Calculations on tetragonal Cr2Mn2Fe2GeSi (#115) with DFT-r2SCAN yield an Im ε_inter at ħω = 0.5 eV of 30, an Im ε_inter at ħω = 0.75 eV of 23, an Im ε_inter at ħω = 1 eV of 27, an Im ε_inter at ħω = 1.25 eV of 30, an Im ε_inter at ħω = 1.5 eV of 37 and an Im ε_inter at ħω = 2 eV of 29.

Calculations on Mg5PdIn2 (I4/mmm) with DFT-r2SCAN yield an Im ε_inter at ħω = 3 eV of 7.0 and an Im ε_inter at ħω = 5 eV of 2.1.

With DFT-r2SCAN, we obtain for C15 YAl2 an Im ε_inter at ħω = 0.5 eV of 46, an Im ε_inter at ħω = 0.75 eV of 31, an Im ε_inter at ħω = 1 eV of 25, an Im ε_inter at ħω = 1.25 eV of 26, an Im ε_inter at ħω = 1.5 eV of 29 and an Im ε_inter at ħω = 2 eV of 38.

Calculations on Pd2CuZn (P4/mmm) with DFT-r2SCAN yield an Im ε_inter at ħω = 3 eV of 10 and an Im ε_inter at ħω = 5 eV of 5.6.

Calculations on BaIn6Bi4 (P-6m2) with r²SCAN+rVV10 yield an Im ε_inter at ħω = 3 eV of 19 and an Im ε_inter at ħω = 5 eV of 3.5.

With DFT-r2SCAN, we obtain for Ta3C2 (R-3m) an Im ε_inter at ħω = 0.5 eV of 51, an Im ε_inter at ħω = 0.75 eV of 38, an Im ε_inter at ħω = 1 eV of 28, an Im ε_inter at ħω = 1.25 eV of 21, an Im ε_inter at ħω = 1.5 eV of 21 and an Im ε_inter at ħω = 2 eV of 23.

With DFT-r2SCAN, we obtain for La5Co2B6 (R-3m) an Im ε_inter at ħω = 3 eV of 17 and an Im ε_inter at ħω = 5 eV of 7.5.

Calculations on tetragonal MnNi2InN (#123) with DFT-r2SCAN yield an Im ε_inter at ħω = 0.5 eV of 26, an Im ε_inter at ħω = 0.75 eV of 26, an Im ε_inter at ħω = 1 eV of 27, an Im ε_inter at ħω = 1.25 eV of 22, an Im ε_inter at ħω = 1.5 eV of 20 and an Im ε_inter at ħω = 2 eV of 15.

With DFT-r2SCAN, we obtain for ScPd7Si2 (I4/mmm) an Im ε_inter at ħω = 0.5 eV of 64, an Im ε_inter at ħω = 0.75 eV of 34, an Im ε_inter at ħω = 1 eV of 19, an Im ε_inter at ħω = 1.25 eV of 17, an Im ε_inter at ħω = 1.5 eV of 22 and an Im ε_inter at ħω = 2 eV of 26.

Calculations on tetragonal ErB2C2 (#127) with DFT-r2SCAN yield an Im ε_inter at ħω = 0.5 eV of 19, an Im ε_inter at ħω = 0.75 eV of 15, an Im ε_inter at ħω = 1 eV of 4.9, an Im ε_inter at ħω = 1.25 eV of 2.4, an Im ε_inter at ħω = 1.5 eV of 1.3 and an Im ε_inter at ħω = 2 eV of 5.9.

With DFT-r2SCAN, we obtain for TiNbFeCo (F-43m) an Im ε_inter at ħω = 3 eV of 22 and an Im ε_inter at ħω = 5 eV of 12.

With DFT-r2SCAN, we obtain for orthorhombic Mg3Ga6Al (#71) an Im ε_inter at ħω = 3 eV of 13 and an Im ε_inter at ħω = 5 eV of 2.3.